At the LAK level, interstitial hydrogen in an m-ZrO2(010) stack contacted on both sides by TiN(001) electrodes, with an O excess of 5.5 nm⁻² (4.5 Å from the electrode's outer plane at interface 1, in the monoclinic ZrO2, 9.2×10¹³ per cm²) (remark: one site in one model; only one void was searched; not checked against measurements) shows a formation energy with the electron reservoir at the electrode Fermi level and H2 molecules as the atomic reservoir of 0.49 eV.